{"formula": "gaseous V(NEt2)4", "xc": "PBE0-D3(BJ)", "dipole moment [D]": 0.05, "HOMO energy [eV]": -5.58, "theoretical HOMO-LUMO gap [eV]": 4.99, "zero-point energy [kJ/mol]": 1460.7, "standard entropy at 298 K [J/(mol K)]": 792, "harmonic wavenumber of the strongest infrared band [cm-1]": 3124}
{"formula": "α-quartz SiO2", "sg": "P3221", "case": "vacancy of O next to a vacancy of Si, charge +1, spin 1/2, about C1 symmetry", "xc": "r2SCAN on HSE06 geometries", "remark": "this charge is never the stable one", "net spin on all the O atoms [electrons]": 1.01, "net spin on all the Si atoms [electrons]": -0.01}
{"formula": "elementary step cyclo[C(CH(CH₂)(CH₃))CHCC(CH₃)(O)CHCH]* + O* -> cyclo[C(CH(CH₂)₂)CHCC(CH₃)(O)CHCH]* + OH* on the Ru(101̄5) surface", "xc": "harmonic transition-state theory on r2SCAN+rVV10//rev-vdW-DF2", "remark": "the same calculation in rev-vdW-DF2 missed its lab check on barriers", "log10 of the forward rate constant in s⁻¹ (200 °C, per site at unit coverages)": -5.3, "log10 of the forward rate constant in s⁻¹ (300 °C, per site at unit coverages)": -2.3, "log10 of the forward rate constant in s⁻¹ (400 °C, per site at unit coverages)": -0.1, "log10 of the backward rate constant in s⁻¹ (300 °C, per site at unit coverages)": 1.1}
{"formula": "a Si dangling bond (backed by three Si) with added F near the interface of Al2O3 on Si(001)", "case": "0.6 Å into the Si from interface 2, the lower (001) face of Si against Al2O3", "xc": "HSE06 hybrid DFT", "remark": "one site in one model; the site was built around H, so may be tight; a lower structure may be missing; not checked against measurements", "binding energy (positive if bound) relative to a free F atom (charge 0 before and after) [eV]": 5.77, "binding energy (positive if bound) relative to a free F atom (Fermi level at the VBM of Si) [eV]": 5.75, "binding energy (positive if bound) relative to a free F atom (Fermi level at mid-gap of Si) [eV]": 5.77, "binding energy (positive if bound) relative to a free F atom (Fermi level at the CBM of Si) [eV]": 5.40}
{"formula": "fluorinated monoclinic ZrO2(-111), with 18.0 F per nm²", "case": "etch step *ZrF4 + *O + HF(g) + H2O(g) → *ZrF4-F + *O-H + H2O(g) (HF splitting its H-F bond over ZrF4 and O, with H2O as the proton's relay), at a site with one Zr that starts bonded to O at 1.97, O at 1.99, O at 2.24, F at 2.02, F at 2.07, F at 2.16 and F at 2.36 Å, 1.33 nm² cell", "xc": "r2SCAN+rVV10", "remark": "the surface is metastable, as it has a lower form", "theoretical gap of the thin slab with its surface states (before the step) [eV]": 4.71, "theoretical gap of the thin slab with its surface states (after the step, with any gaseous product gone) [eV]": 4.61}
{"formula": "rocksalt magnesium oxide", "case": "F interstitial (Fᵢ), -1 charge state, 1 × 10²⁰ defects per cm³, excluding phonon scattering by free carriers", "xc": "r2SCAN + T-matrix and Boltzmann transport", "remark": "this method missed its lab check on dopants that give free carriers; the defect's scattering is probably a little low", "mean phonon-defect scattering rate from the force-constant change alone (2 THz) [ns⁻¹]": 540, "mean phonon-defect scattering rate from the force-constant change alone (3 THz) [ns⁻¹]": 600, "mean phonon-defect scattering rate from the force-constant change alone (4 THz) [ns⁻¹]": 310, "mean phonon-defect scattering rate from the force-constant change alone (6 THz) [ns⁻¹]": 390, "mean phonon-defect scattering rate from the force-constant change alone (8 THz) [ns⁻¹]": 160, "mean phonon-defect scattering rate from the force-constant change alone (12 THz) [ns⁻¹]": 220}
{"formula": "diamond cubic silicon", "sg": "Fd3̄m, no. 227", "case": "Ta interstitial (Taᵢ), overall spin moment 3 μB when the defect charge is +2, 2 μB when it is +1", "xc": "DD-r2SCAN", "remark": "the spin is unsure", "mass-weighted displacement ΔQ between the charge states (+2/+1) [amu^½ Å]": 0.89, "largest displacement of an atom between the charge states (+2/+1) [Å]": 0.05}
{"formula": "the gas-phase reaction Ba(OiPr)2 → Ba(OiPr) + OiPr", "xc": "a collision-limit estimate on ωB97M(2)//PBE0-D3(BJ)", "remark": "not checked against measurements", "log10 of an upper bound on the high-pressure rate constant in s⁻¹ (200 °C)": -24.5, "log10 of an upper bound on the high-pressure rate constant in s⁻¹ (300 °C)": -16.9, "log10 of an upper bound on the high-pressure rate constant in s⁻¹ (400 °C)": -11.6}
{"formula": "beta-silicon nitride", "sg": "P6₃/m, no. 176", "case": "C incorporated on the Si sublattice complexed with O incorporated on the N sublattice (C_Si–O_N), charge -2, spin 1/2, on the N site with 3 Si at a mean 1.74 Å, about C1 symmetry, nucleus: C with 2 N at 1.45 to 1.46 Å and 1 Si at 1.95 Å, part of the defect and with the most spin", "xc": "r2SCAN on HSE06 geometries", "net spin on the atom (in its Voronoi cell) [electrons]": 0.703}
{"formula": "nitrogen substituting for oxygen in amorphous indium gallium zinc oxide (In:Ga:Zn = 2:1:1)", "case": "mean for 3 sites with 2 indium and 2 zinc next to the oxygen being replaced", "xc": "HSE06 hybrid DFT", "remark": "a learned potential made the glass; not checked against measurements, and a related check on crystals missed; a single hole may be bound too weakly", "transition level below conduction band (0/-1) [eV]": 0.93, "transition level above valence band (0/-1) [eV]": 1.41}
{"formula": "amorphous 1:1:2 indium-gallium-zinc oxide", "case": "O atom (bonded to 1 In, 1 Ga and 2 Zn; to 1 In, 1 Ga and 1 Zn without the defect; 3.54 Å from the defect) at an O vacancy holding one H (charge -1; as H on metal; the missing O was bonded to 2 In and 2 Zn; nearest metals Zn at 1.6 Å, In at 1.9 Å, Zn at 2.3 Å, In at 2.8 Å and Zn at 3.5 Å)", "xc": "HSE06 on r2SCAN geometries", "remark": "such values missed their lab check; a learned potential made the glass; metals trap two of the electrons, and in HSE06 such forms are almost never as stable as charge +1", "quadrupole coupling C_Q of ¹⁷O [MHz]": -1.19}
{"formula": "wurtzite GaN doped with Zr (12.5% of cation sites), charge-compensated by cation vacancies (4.17% of cation sites)", "case": "fully relaxed, single Ga₄₀Zr₆N₄₈ SQS", "xc": "DFT (PBEsol)", "remark": "not checked against measurements", "lattice constant a [Å]": 3.245, "lattice constant c [Å]": 5.168}